Crystal, Case, Method, Remark, Result
N on O's site in amorphous In-Ga-Zn oxide (In:Ga:Zn = 2:1:1), "at an O site originally bonded to Ga at 1.87 Å, In at 2.10 Å, In at 2.25 Å, Fermi level at the conduction band minimum, against ½N2 and ½O2", HSE, "a learned potential made the glass; not checked against measurements, and a related check on crystals missed; a single hole may be bound too weakly; one site in one model", "E_form, charge state 0 4.50 eV"
chlorine interstitial (Cl_i) in amorphous In-Zn oxide with In:Zn = 1:2, "at a site where it rests at charge -1 as a chloride ion, with Cl bonded to Zn at 2.30 Å, Zn at 2.43 Å, Zn at 2.46 Å, In at 2.92 Å, Fermi level at the conduction band minimum, against ½Cl2", HISS, a learned potential made the glass; not checked against measurements; one site in one model; includes a lasting rearrangement of the glass, "E_form, charge state -1 -1.15 eV"
doubly H-occupied O vacancy in amorphous indium gallium zinc oxide (In:Ga:Zn = 5:1:3), "site-averaged, E_F at the CBM, relative to ½O₂ and ½H₂", HSE, a learned potential made the glass; not checked against measurements, "E_form, charge state +2 1.70 eV; E_form, charge state 0 3.60 eV"
SiHCl on Si-terminated Mo₃Si(110), -, RPBE//rev-vdW-DF2, "the same calculation in rev-vdW-DF2 missed its lab check; some starts fell apart, so it may be short-lived", "formation energy taking SiH₄(g), HCl(g) and H₂(g) as reference states -1.28 eV"